{"compound": "Cs2NiW3O12", "space_group": "R32, #155", "method": "DFT (r2SCAN)", "incompressibility [GPa]": 123}
{"compound": "KNaBaCu4O8", "space_group": "Pmmn", "method": "DFT (r2SCAN)", "incompressibility [GPa]": 57}
{"compound": "Ba18Bi11O44(PO4)", "space_group": "P1, #1", "method": "DFT (r2SCAN)", "incompressibility [GPa]": 50}
{"compound": "Sc2MgC", "space_group": "R-3m, #166", "method": "DFT (r2SCAN)", "incompressibility [GPa]": 68}
{"compound": "PtPbBi", "space_group": "P-62m", "method": "DFT (r2SCAN)", "incompressibility [GPa]": 85}
{"compound": "MgPdBr6", "space_group": "P-31c, #163", "method": "DFT (r2SCAN)", "incompressibility [GPa]": 14}
{"compound": "YZr2O5Cl", "space_group": "P21/c, #14", "method": "r2SCAN+rVV10", "incompressibility [GPa]": 90}
{"compound": "CoCu3Al4", "space_group": "P4/mmm, #123", "method": "DFT (r2SCAN)", "incompressibility [GPa]": 147}
{"compound": "Ca2Mg2Zn4As2Te3Se2", "space_group": "R3m", "method": "r2SCAN+rVV10", "incompressibility [GPa]": 44}
{"compound": "RbBiO3", "space_group": "R-3, #148", "method": "DFT (r2SCAN)", "incompressibility [GPa]": 59}
{"compound": "Ba2LaIn4B4N4", "space_group": "P-6m2, #187", "method": "DFT (r2SCAN)", "incompressibility [GPa]": 63}
{"compound": "Zn4GaAl5Se12", "space_group": "P1", "method": "DFT (r2SCAN)", "incompressibility [GPa]": 36}
{"compound": "Be8Ge8BiP15", "space_group": "P1, #1", "method": "DFT (r2SCAN)", "incompressibility [GPa]": 87}
{"compound": "Fe8Sb2O15", "space_group": "R32, #155", "method": "r2SCAN+U", "incompressibility [GPa]": 46}
{"compound": "LiBa2OsO6", "space_group": "Fm-3m", "method": "r2SCAN+U", "incompressibility [GPa]": 94}
{"compound": "ThAs3N", "space_group": "P21/m, #11", "method": "r2SCAN+rVV10", "incompressibility [GPa]": 65}
{"compound": "LaRuOsSi2", "space_group": "Cmme, #67", "method": "DFT (r2SCAN)", "incompressibility [GPa]": 133}
{"compound": "Zr2Se3S3", "space_group": "Pm, #6", "method": "DFT (r2SCAN)", "incompressibility [GPa]": 30}
{"compound": "CoIrIn6", "space_group": "Cmmm, #65", "method": "DFT (r2SCAN)", "incompressibility [GPa]": 89}
{"compound": "Ta8SeS", "space_group": "C2/m, #12", "method": "DFT (r2SCAN)", "incompressibility [GPa]": 138}
{"compound": "Al2CS", "space_group": "Pm, #6", "method": "DFT (r2SCAN)", "incompressibility [GPa]": 120}
{"compound": "Y3ThN4", "space_group": "Pm-3m", "method": "DFT (r2SCAN)", "incompressibility [GPa]": 175}
{"compound": "strontium zirconium selenide", "space_group": "Pnma, #62", "method": "DFT (r2SCAN)", "incompressibility [GPa]": 62}
{"compound": "RhPtSb2", "space_group": "P-3m1, #164", "method": "DFT (r2SCAN)", "incompressibility [GPa]": 148}
{"compound": "CeZr5N8", "space_group": "Pmn21", "method": "DFT (r2SCAN)", "incompressibility [GPa]": 197}
{"compound": "V6N7", "space_group": "P-6m2", "method": "DFT (r2SCAN)", "incompressibility [GPa]": 343}
{"compound": "V2W3Hg", "space_group": "P4/nmm, #129", "method": "DFT (r2SCAN)", "incompressibility [GPa]": 175}
{"compound": "Ca3Ni2O6", "space_group": "R-3c, #167", "method": "r2SCAN+U+rVV10", "incompressibility [GPa]": 145}
{"compound": "MnTa2F12", "space_group": "R-3, #148", "method": "r2SCAN+U+rVV10", "incompressibility [GPa]": 21}
{"compound": "KCuTiSe2S", "space_group": "Cmcm", "method": "DFT (r2SCAN)", "incompressibility [GPa]": 42}
{"compound": "GdAcUO6", "space_group": "P21/m, #11", "method": "DFT (r2SCAN)", "incompressibility [GPa]": 152}
{"compound": "Hf8TlIn2PbB6N2", "space_group": "P3m1, #156", "method": "DFT (r2SCAN)", "incompressibility [GPa]": 132}